Calculated properties

## gaseous LaF3, name: lanthanum trifluoride
ωB97M-V//ωB97X-D3(BJ) results
La 6s character of the excess-electron orbital in the relaxed anion: 50 %
La 5d character of the excess-electron orbital in the relaxed anion: 19 %
share of the attached electron's orbital in the relaxed anion not accounted for by the isolated atoms' occupied shells: 30 %
r.m.s. radius of the attached electron's orbital in the geometry-optimised anion: 2.9 Å